rhenium diffusion along the Σ11 (113)[1-10] symmetric tilt grain boundary in face-centered cubic rhodium
functional: PBEsol
remark: the same calculation in r2SCAN missed its lab check
Q along [1-10] (formation + migration): 3.05 eV
Q along [33-2] (formation + migration): 4.19 eV

CH3CH(CH3)O ligand dissociation Ti(CH3CH(CH3)O)4* → Ti(CH3CH(CH3)O)3* + CH3CH(CH3)O* on the Si-terminated (111) surface of C54 TiSi2 at an H precoverage of 13.2 nm⁻², surface cell area 1.82 nm²
functional: rev-vdW-DF2
remark: this method missed its lab check on clean surfaces' barriers; the layer has a lower arrangement that the search missed; the saddle has no imaginary mode on a rigid slab; the surface itself rearranges; the search may have missed a lower arrangement of the layer; may include a further rebuilding of the surface; it binds differently on the clean surface
ΔΔE_TS (covered − clean, each vs. gas phase): 0.03 eV

cubic TiC (No. 225), Os solute, chemical-potential range limited by precipitation of the pure elements or by vacancies forming spontaneously, without other compounds as competing phases
functional: r2SCAN
remark: this method missed its lab check; this route is in doubt
Q (V_Ti mechanism, equilibrium, Ti-rich, from the most stable site): 10.80 eV
equilibrium activation energy Q for diffusion via C vacancies in the Ti-rich limit, measured from its lowest-energy site: 5.49 eV
equilibrium activation energy Q for diffusion via Ti vacancies in the C-rich limit, measured from its lowest-energy site: 10.00 eV
Q (V_C mechanism, equilibrium, C-rich, from the most stable site): 7.89 eV

freestanding HfO2 membrane with (001) faces and 2 cation layers, derived from the tetragonal P42/nmc polymorph, 2 adsorbed H2O per face per 25 Å² surface unit cell, indices based on a 3.6 × 3.6 × 5.2 Å unit cell
functional: one-shot HSE06 on r²SCAN+rVV10 orbitals and geometries
remark: not checked against measurements; it may have no barrier to the lower form; sensitive to the arrangement of H; only metastable; the k-mesh can miss a band edge
electron affinity χ referenced to the bulk CBM on the side with the higher vacuum level: 0.25 eV
electron affinity (EA) based on the bulk conduction band edge, on the side where the vacuum level is lower: -0.24 eV

wurtzite GaN (P63mc), Sn on Ga's site next to a vacancy of Ga, in its lowest form at each charge
functional: DD-r²SCAN
remark: not checked against measurements
trap level Et − Ev (-/2-): 2.27 eV
linear pressure coefficient of ε(-1/-2) − E_VBM: 4 meV/GPa
d(EC − ET)/dp, -1/-2 level: 33 meV/GPa

bare GaAs(110), P atom (bonded to 3 H, and to Ga of the surface) of intact adsorbed PH3, coverage 0.74 per nm²
functional: r²SCAN+rVV10
bond distance R(P–H): 1.41 Å
length of the P-Ga bond to the substrate: 2.48 Å
perpendicular height above the outermost heavy atom of the adsorbate-free substrate: 1.6 Å

F-transfer step from adsorbed CF4 to the W(110) surface, CF4* → CF3* + F*
functional: rev-vdW-DF2
r(C···F) of the scissile bond in the transition structure: 1.90 Å
imaginary frequency of the transition state (magnitude, rigid slab): 398 cm^-1
transition-state net Bader charge of the adsorbate: -0.39 e
ZPE correction to the forward barrier: -0.08 eV

interstitial O in non-crystalline Ga-Zn oxide of metal ratio Ga:Zn = 1:2, peroxide site (stable at charge 0), O(1) coordinated by Zn 1.96 Å, Ga 1.98 Å, O(2) by Ga 1.89 Å, Zn 2.08 Å
functional: r2SCAN
remark: a learned potential made the glass; not checked against measurements, and a related check on crystals missed; a single hole may be bound too weakly; one site in one model; the holes would rather be in the valence band
trap depth Ec − Et (0/-): 1.80 eV
trap level Et − Ev (0/-): -0.24 eV

sinoite (Si2N2O), substitutional chromium on the silicon site (Cr_Si), charge +1, spin 1/2, about C1 symmetry, nucleus: Si with 1 O at 1.61 Å and 3 N at 1.71 to 1.76 Å, 3.07 Å from the atom with the most spin
functional: PBEsol on HSE06 geometries
remark: the isotropic part lacks core polarization
Si-29 contact hyperfine constant: -14.1 MHz
anisotropic part b of the silicon-29 hyperfine interaction (where A∥ = a + 2b): -0.99 MHz

S_O near the amorphous HfO2/WS2 monolayer heterointerface, 2-coordinated site (all Hf) in amorphous HfO2, 0.7 Å away from interface 1
functional: HSE06+D3(BJ)
remark: one site in one model; shallow levels aren't counted
stable defect charge at EF = EV of 1L-WS2: 2 e
q_stable (EF = E_CBM of monolayer WS2): 0.00 e

4H-SiC (P63mc), interstitial Au, 4H polytype, charge +2, spin 1/2, about Cs symmetry, nucleus: C with 3 Si at 1.83 to 1.84 Å and 1 Au at 2.10 Å, with the most spin
functional: DD-PBE0 on HSE06 geometries
¹³C isotropic hyperfine parameter a_iso: 24.3 MHz
dipolar ¹³C hyperfine coupling constant T (A∥ = a_iso + 2T): 31.7 MHz
∫(ρ↑ − ρ↓) dV over the atom's Voronoi cell: 0.331 electrons

gaseous BH2(NEt2), name: (diethylamino)borane
functional: binary-encounter-Bethe (BEB) theory on Hartree-Fock orbitals with an ωB97M-V threshold
remark: this method missed its lab check
peak electron-impact total ionization cross section (TICS): 15.0 Å²

Mo (Im-3m), ordered alloy with Pd on 1 of 16 Mo sites, neutral Mo15Pd cell of symmetry Pm-3m, in tension along [100], other stresses relaxed
functional: r2SCAN
transverse strain ε_[010] under an applied tensile strain of 12.5%: -3.8 %
transverse strain ε_[010] under an applied tensile strain of 15%: -4.8 %

amorphous Ga-Zn oxide (Ga:Zn = 1:5), O atom (bonded to 2 Ga and 1 Zn; 2.76 Å from the defect) at interstitial H (charge -1; as a hydroxyl; nearest metals Ga at 2.3 Å, Zn at 2.6 Å, Zn at 2.7 Å, Ga at 2.7 Å and Ga at 3.4 Å)
functional: LAK on r²SCAN geometries
remark: such values missed their lab check; a learned potential made the glass; metals trap two of the electrons, and in HSE06 such forms are almost never as stable as charge +1
¹⁷O quadrupolar coupling constant C_Q: 5.25 MHz

gas-phase reaction MoH2Cp2 + SiCl(OSiH3)3 → MoHCp2Cl + SiH(OSiH3)3, second reactant: a molecular model of a chloride; surface modeled: silica
functional: PW6B95-D3(BJ)//ωB97X-D3(BJ)
remark: not checked against measurements
enthalpy change of the reaction at 298 K: 36.1 kJ/mol

amorphous In-Ga-Zn oxide (In:Ga:Zn = 5:1:6), O atom (bonded to 2 In and 1 Zn; 3.59 Å from the defect) at an O vacancy (charge 0; the missing O was bonded to 1 In and 3 Zn; nearest metals In at 1.8 Å, Zn at 1.9 Å, Zn at 2.1 Å, Zn at 2.7 Å and Zn at 3.7 Å)
functional: LAK on r²SCAN geometries
remark: such values missed their lab check; a learned potential made the glass
¹⁷O quadrupolar coupling constant C_Q: 3.06 MHz

clean Si(111) 2×2 adatom structure, reaction SiCl4(g) → SiCl3* + Cl* (dissociative adsorption; SiCl3 goes to the Si rest atom and Cl to the Si adatom) at an adatom and the nearest rest atom (bare Si and bare Si), 1.54 nm² supercell
functional: transition-state theory on rev-vdW-DF2//r²SCAN+rVV10
remark: r2SCAN+rVV10 missed its lab check on barriers; the saddle may be that of another motion; this method's largest rise lies between other states
log10 of the pseudo-first-order rate constant (s⁻¹) for reaction of a free site with the gas at 1 Torr and 400 °C: 3.1
log10 of the pseudo-first-order rate constant (s⁻¹) for reaction of a free site with the gas at 1 Torr and 600 °C: 2.8
log10 of the pseudo-first-order rate constant (s⁻¹) for reaction of a free site with the gas at 1 Torr and 800 °C: 2.6
log10 of the pseudo-first-order rate constant (s⁻¹) for reaction of a free site with the gas at 1 Torr and 1000 °C: 2.5
decadic logarithm of the unimolecular rate constant (s⁻¹) for reaction of the adsorbed complex at 400 °C: 10.2
decadic logarithm of the unimolecular rate constant (s⁻¹) for reaction of the adsorbed complex at 600 °C: 10.5

regular O atom near the interface of amorphous SiO2 on rutile SnO2(101), 0.3 Å into the rutile SnO2 from interface 1, total charge +1, reaction: O-H → H on another O, sought towards the channel's middle
functional: r2SCAN
remark: one path at one site in one model; the reactants have a lower arrangement; not checked against measurements
activation energy of the forward reaction: 0.33 eV
ΔE_rxn: -0.84 eV

Ru2Al3 (I4/mmm), V on Al's site, the lowest of the inequivalent sites
functional: r2SCAN
V Bader charge: 1.20 e
magnetic moment on the V atom: 0 Bohr magnetons
relaxation volume: -0.3 Å^3
shortest vanadium-ruthenium distance: 2.63 Å
shortest vanadium-aluminum distance: 2.80 Å

reaction Ni(iPr-dad)2* → Ni(CH3CH(CH2)NCHCHNCH(CH3)CH3)(iPr-dad)* + H* on Al-terminated NiAl(100), iPr-dad: 1,4-diisopropyl-1,4-diazabutadiene
functional: optB88-vdW//rev-vdW-DF2
remark: this method puts whole depositions too far uphill
ΔEr (each adsorbed species calculated separately): -4.16 eV

Nb2N (P-31m), F trapped at a vacancy of N, the lowest of the inequivalent N sites
functional: PBEsol on rescaled r²SCAN geometries
remark: not checked against measurements
log10 of the vacancy concentration per host atom required to trap 50% of the F at 100 °C: -15.5
log10 of the vacancy concentration per host atom required to trap 50% of the F at 400 °C: -8.9
log10 of the vacancy concentration per host atom required to trap 50% of the F at 800 °C: -5.8

Mo at the Σ27 (115)[1-10] symmetric tilt grain boundary of fcc Cu, taking the place of copper atoms, 1.0 solute atoms per square nanometre
functional: r2SCAN
remark: may depend on the cell's size
minimum Mo-Cu internuclear distance: 2.56 Å
Bader charge of the Mo solute: 0.59 e
solute-induced expansion normal to the boundary (relative to the clean boundary): 0.02 Å

interfacial diffusion of Ag at the Cu(111)/α-quartz SiO2(0001) coincidence interface with O termination, domain-matched at 4:1 surface unit cells, 0° twist, SiO2 carrying strains of 2.8% and 2.8%
functional: r2SCAN
remark: this method missed its lab check; an idealized interface
ΔE_seg (reference: most stable solute site in bulk Cu, negative = segregation favored): -0.36 eV

clean (0001) surface of β-Si3N4, C atom (bonded to O and Mo; C-O 1.13 Å, C-Mo 2.14 Å) of intact adsorbed Mo(CO)6, surface concentration Γ = 0.67 nm⁻²
functional: HSE06 ΔSCF on r²SCAN+rVV10 geometries
remark: its lab check passed, but had no case like this; the surface is metastable, as it has a lower form; at best metastable, as a reacted form is lower; less sure, as electrons probably drifted into a level that the hole pulls down
binding energy Eb of the carbon 1s level with respect to the vacuum level of the surface without adsorbates (calibrated to one measured line): 293.70 eV

aqueous cleavage of the Si-O bond of Si(OH)2-O in the ring Si(OH)2O(SiH2O)4 (a cluster model of SiO2) by HO2⁻ (keeping its O-O bond), 3 additional explicit water molecules, 1 M etchant, associative mechanism
functional: r²SCAN-D4/SMD//B3LYP-D4
remark: this method missed its lab check
ΔG of the reactant complex vs. separated reactants (25 °C): -24.5 kJ/mol
G(TS1) − G(separated reactants) for Si–O formation at 25 °C: 13.7 kJ/mol
Gibbs free energy of the intermediate (adduct) relative to the separated reactants at 25 °C: -11.2 kJ/mol
Gibbs free energy of TS2 (Si–O bond cleavage) relative to the separated reactants at 25 °C: 30.5 kJ/mol
relative Gibbs energy of the post-reaction complex (25 °C, separated reactants as zero): -8.2 kJ/mol

gaseous NbI5, name: niobium pentaiodide
functional: binary-encounter-Bethe (BEB) theory on G0W0 levels//ωB97X-D3(BJ)
remark: not checked against measurements
electron-impact TICS at 10 eV: 1.15 Å²
electron-impact TICS at 12 eV: 4.74 Å²
electron-impact TICS at 15 eV: 11.8 Å²
electron-impact TICS at 20 eV: 20.3 Å²
electron-impact TICS at 30 eV: 29.5 Å²
electron-impact TICS at 50 eV: 33.8 Å²

hexagonal La2O3 (No. 164), substitutional yttrium on the lanthanum site complexed with a vacant oxygen site (Y_La–Va_O), charge +1, spin 1/2, on the O site with 6 La at a mean 2.73 Å, about Cs symmetry, nucleus: La with 7 O at 2.35 to 2.78 Å, 6.14 Å from the atom with the most spin, mean of 2 alike
functional: r²SCAN on HSE06 geometries
∫(ρ↑ − ρ↓) dV over the atom's Voronoi cell: 0.001 electrons

CoCl2* → CoCl* + Cl* on Al/Co-terminated CoAl(110) with 3.3 preadsorbed CH3CH(CH2)CH3 per nm², surface cell area 0.91 nm²
functional: optB88-vdW//rev-vdW-DF2
remark: this method puts whole depositions too far uphill
ΔEr (each adsorbed species calculated separately): -1.02 eV

gas-phase loss of neutral oxolane from MoO2Cl2(thf) on electron-impact ionization, giving MoO2Cl2⁺ and 2 outgoing electrons, thf: tetrahydrofuran
functional: PBE0-D3(BJ)//ωB97X-D3(BJ)
remark: not checked against measurements
thermochemical threshold Eth(0 K): 11.99 eV

low quartz (SiO2), substitutional boron on the silicon site complexed with sodium in an interstitial position (B_Si–Na_i), ground-state structure at each charge state q
functional: HSE06
remark: not checked against measurements
defect relaxation volume for q = 0: -4.9 Å^3
dE_f/dε for biaxial strain in the (001) plane, tension positive, q = 0: -11 meV/%
strain sensitivity of the defect formation energy under [100] uniaxial tensile stress, signed minimum over orientations (q = 0): -26 meV/%
rate of change of the formation energy with uniaxial-stress tensile strain along [100], q = 0, highest value over orientations: 30 meV/%

solution-phase equilibrium NO3⁻ + [VO(H2O)5]²⁺ ⇌ [VO(NO3)(H2O)4]⁺ + H2O (solvent: water), ligand, in any protonation state: nitrate
functional: r²SCAN-D4/SMD//B3LYP-D4 with 12 explicit outer waters
remark: the same calculation in ωB97M-V/SMD missed its lab check; the method's mean absolute error on like measurements is 2.9 log units; a structure keeps a stray imaginary mode
lg K for complex formation at 25 °C: 3.4

fluorinated rutile SnO2(110) (9.3 F/nm²), reaction Sn* + THF(g) → Sn(THF)* at a top Sn atom (originally bonded to 5 O and 1 F), 1.29 nm² surface cell
functional: RPBE//r²SCAN+rVV10
remark: not checked against measurements; a state may be metastable; sensitive to the slab's thickness
reaction energy of the ligand uptake step: 1.96 eV